vdW-DF3-opt1 gives orthorhombic Mg-Ru-Al compound MgRuAl in #38 a formation energy of -0.29 eV per atom.